Calculated properties

Task: estimate the r2SCAN result for Ru2PdNi2Si10 [R3m].
Answer: D(E) averaged from about 0.4 eV below to about 0.4 eV above E_F 0.288 states/eV per atom

Task: estimate the MACE-MPA-0+D3(BJ) (machine-learned potential) result for CSiO4 [Imm2] (remark: without LO-TO splitting).
Answer: maximum zone-center phonon frequency (no LO-TO splitting) 1240 cm^-1

Task: estimate the rigid-ion Morse (force field) result for Sr2ZrTiO6 [P4/mmm] (at 15 GPa) (remark: without LO-TO splitting).
Answer: maximum zone-center phonon frequency (no LO-TO splitting) 1102 cm^-1

Task: estimate the PBEsol result for SrCuGaP2 [I-4m2].
Answer: D_calc 5.037 g/cm³, nearest-neighbor distance averaged over all atoms 2.581 Å, lattice parameter a 3.827 Å, unit-cell parameter c 12.74 Å and average distance from the Sr site to its 8 nearest neighbors 3.189 Å

Task: estimate the PBE result for MgCd2HgTe4 [Amm2] (remark: without LO-TO splitting).
Answer: maximum zone-center phonon frequency (no LO-TO splitting) 239 cm^-1

Task: estimate the SCAN result for Co2AgAl3 [Cm].
Answer: D(E) averaged from about 0.2 eV below to about 0.2 eV above E_F 0.463 states/eV per atom

Task: estimate the TPSS result for a sheet of PbI2 (+1% biaxial strain in its plane).
Answer: electron affinity (EA) 3.94 eV

Task: estimate the PET-OMAD-S (machine-learned potential) result for Sc3YB2N6 [Cm] (under biaxial strain of -2% in the (100) plane).
Answer: strain energy 7.080 meV per atom and mean biaxial stress (tension positive) -3.971 GPa

Task: estimate the PBE result for ordered GeSe0.5Te0.5 [R-3m] (at 1.5 GPa).
Answer: lattice parameter a 4.096 Å, unit-cell parameter c 20.00 Å, D_calc 6.032 g/cm³, nearest-neighbor distance averaged over all atoms 2.863 Å, distance from tellurium to the closest atom in its first coordination shell 2.958 Å and longest Te–X distance (X = first-shell neighbor) 2.958 Å

Q: What does PBE+D3(BJ) give for MgZn3S3Se [R3m] ([1-100] axis strained uniaxially by +1.5%)?
A: The hole effective mass (harmonic mean over directions) is 0.391 m0.

Q: What does r2SCAN give for Mn2CoPd [P4/mmm]?
A: The total magnetic moment per atom is 2.32 μB per atom.

Task: estimate the RPBE result for rock-salt HfN [Fm-3m].
Answer: D(E) averaged from about 0.2 eV below to about 0.2 eV above E_F 0.314 states/eV per atom and average v_F 10.64 10⁵ m/s

Task: estimate the PBEsol result for ordered W0.5Mo0.5N [P-3m1] (under biaxial strain of +2.4% in the (0001) plane).
Answer: D(E) averaged from about 0.2 eV below to about 0.2 eV above E_F 0.443 states/eV per atom, average v_F 7.176 10⁵ m/s, strain energy 23.10 meV per atom and mean biaxial stress (tension positive) 15.47 GPa

Q: What does LDA give for K5AgS3 [P-62m] (+1.5% biaxial strain in the (0001) plane)?
A: The computed electronic band gap is 0.93 eV.

Task: estimate the rigid-ion Morse (force field) result for BaSrTi2O6 [P4mm] (under biaxial strain of +2% in the (110) plane) (remark: doubtful).
Answer: mean atomic volume 12.8 Å³ per atom

Q: What does r2SCAN give for Sn7Si [P3m1] (-0.75% biaxial strain in the (0001) plane)?
A: The mean atomic volume is 32.9 Å³ per atom.